Simulation summary

## dimerized Si(100)-(2×1) slab bearing one OH per dimer along one side of the row and one H per dimer along the other, tetrakis(dimethylamido)hafnium adsorbed on a full inhibitor layer of (dimethylamino)trimethylsilane (bound by SiMe3(NMe2) + H* → SiC3H9* + C2H7N; 3.4 per nm²), in-plane cell area 1.18 nm²
transition-state theory on optB88-vdW//r2SCAN+rVV10 results
remark: not checked against measurements; with estimated vibrations
log10 of the rate constant for non-dissociative desorption in s⁻¹ at 150 °C: 10.9
log10 of the rate constant for non-dissociative desorption in s⁻¹ at 250 °C: 12.5

## bare W(110), bis(acetylacetonato)dioxomolybdenum adsorbed on a full inhibitor layer of acetic acid (bound by AcOH → C2H3O2* + ½ H2; 7.4 per nm²), less one molecule per cell,, 1.48 nm² cell
transition-state theory on rev-vdW-DF2//r2SCAN+rVV10 results
remark: not checked against measurements; with estimated vibrations
log10 of the rate constant for non-dissociative desorption in s⁻¹ at 150 °C: 12.4

## bare Cu(111), bis(acetylacetonato)dicarbonylruthenium adsorbed on a full inhibitor layer of butanethiol (bound by BuSH → C4H9S* + ½ H2; 6.1 per nm²), 1.48 nm² cell
transition-state theory on optB88-vdW//r2SCAN+rVV10 results
remark: not checked against measurements; with estimated vibrations
log10 of the rate constant for non-dissociative desorption in s⁻¹ at 150 °C: 12.6

## (101) surface of α-cristobalite SiO2 with an areal chlorine density of 4.9 nm⁻², methoxo(methyl)bis(methylcyclopentadienyl)hafnium adsorbed, in-plane cell area 1.63 nm²
transition-state theory on r2SCAN+rVV10 results
remark: not checked against measurements
log10 of the rate constant for non-dissociative desorption in s⁻¹ at 150 °C: 12.0

## bare Ru(0001), bis(ethylcyclopentadienyl)ruthenium adsorbed on a full inhibitor layer of butylsilane (bound by SiH3(nBu) → SiC4H10* + H2; 6.3 per nm²), 1.57 nm² cell
transition-state theory on rev-vdW-DF2//r2SCAN+rVV10 results
remark: not checked against measurements; the reference layer relaxed to a lower form; with estimated vibrations
log10 of the rate constant for non-dissociative desorption in s⁻¹ at 150 °C: 12.2

## AlN(0001), with NH2 on three in four of the top Al atoms and NH3 on the rest, carrying the product of N-H* + Ru(acac)2(CO)2 → N-Ru(acac)(CO)2* + Hacac, H2 adsorbed, in-plane cell area 1.00 nm²
transition-state theory on rev-vdW-DF2//r2SCAN+rVV10 results
remark: not checked against measurements; the polar slab has an unscreened field; the precursor's own reaction is doubtful
log10 of the rate constant for non-dissociative desorption in s⁻¹ at 450 °C: 13.2

## a-HfO2 with a surface OH coverage of 6.7 per nm², HfCl4 adsorbed on a full inhibitor layer of p-toluidine (bound by toluidine + OH* → C7H8N* + H2O; 4.2 per nm²), in-plane cell area 1.19 nm²
transition-state theory on HSE06-D3(BJ)//r2SCAN+rVV10 results
remark: not checked against measurements; one patch of a glass that a learned potential made; with estimated vibrations
log10 of the rate constant for non-dissociative desorption in s⁻¹ at 150 °C: 11.9
log10 of the rate constant for non-dissociative desorption in s⁻¹ at 250 °C: 12.8

## bare Mo(110), H2 adsorbed on a full inhibitor layer of N,N-dimethylaniline (bound by PhNMe2 → C8H10N* + ½ H2; 2.0 per nm²), 1.54 nm² cell
transition-state theory on rev-vdW-DF2//r2SCAN+rVV10 results
remark: r2SCAN+rVV10 missed its lab check on layers' densities and losses
log10 of the rate constant for non-dissociative desorption in s⁻¹ at 150 °C: 12.5
log10 of the rate constant for non-dissociative desorption in s⁻¹ at 250 °C: 12.5
log10 of the rate constant for non-dissociative desorption in s⁻¹ at 350 °C: 12.4
log10 of the rate constant for non-dissociative desorption in s⁻¹ at 450 °C: 12.3

## TiN(111), with a full layer of O in the places of the next N, and H on one O in three, tetrakis(tert-butoxo)hafnium adsorbed, 1.62 nm² cell
transition-state theory on rev-vdW-DF2//r2SCAN+rVV10 results
remark: not checked against measurements; a lower, reacted state exists
log10 of the rate constant for non-dissociative desorption in s⁻¹ at 150 °C: 11.6

## a-Al2O3 with a surface OH coverage of 7.2 per nm², MoO2Cl2 adsorbed on a full inhibitor layer of (dimethylamino)dimethyl(3,3,3-trifluoropropyl)silane (bound by SiMe2(C2H4CF3)(NMe2) + H* → SiC5H10F3* + C2H7N; 1.8 per nm²), in-plane cell area 1.11 nm²
transition-state theory on HSE06-D3(BJ)//r2SCAN+rVV10 results
remark: not checked against measurements; one patch of a glass that a learned potential made; the slab has a lower form; with estimated vibrations
log10 of the rate constant for non-dissociative desorption in s⁻¹ at 250 °C: 13.0